Q: What does r²SCAN+rVV10 with HSE06 band edges give for WTe2 on WS2?
A: The ΔE<sub>c</sub> (WTe<sub>2</sub> relative to WS<sub>2</sub>) is 0.187 eV.

Task: estimate the r²SCAN+rVV10 with HSE06 band edges result for YOBr on Bi2Te2S.
Answer: ΔE<sub>c</sub> (YOBr relative to Bi<sub>2</sub>Te<sub>2</sub>S) 2.73 eV

Task: estimate the r²SCAN+rVV10 with HSE06 band edges result for the 2D heterostructure lanthanum oxyiodide/MoSi<sub>2</sub>N<sub>4</sub>.
Answer: ΔE<sub>c</sub> (LaOI relative to MoSi<sub>2</sub>N<sub>4</sub>) 1.10 eV

Q: What does r²SCAN+rVV10 with HSE06 band edges give for the 2D heterostructure yttrium oxybromide/hafnium disulfide?
A: The ΔE<sub>c</sub> (YOBr relative to HfS<sub>2</sub>) is 2.74 eV.

Q: What does r²SCAN+rVV10 with HSE06 band edges give for the 2D heterostructure yttrium oxyiodide/tin disulfide?
A: The ΔE<sub>c</sub> (YOI relative to SnS<sub>2</sub>) is 2.51 eV.

Q: What does r²SCAN+rVV10 with HSE06 band edges give for Bi2Se3 on HfSeS?
A: The ΔE<sub>c</sub> (Bi<sub>2</sub>Se<sub>3</sub> relative to HfSeS) is -0.694 eV.

Task: estimate the r²SCAN+rVV10 with HSE06 band edges result for the 2D heterostructure molybdenum diselenide/MoSi<sub>2</sub>N<sub>4</sub>.
Answer: ΔE<sub>c</sub> (MoSe<sub>2</sub> relative to MoSi<sub>2</sub>N<sub>4</sub>) -0.206 eV

Q: What does r²SCAN+rVV10 with HSE06 band edges give for HfNCl on SiH?
A: The ΔE<sub>c</sub> (HfNCl relative to SiH) is -1.44 eV.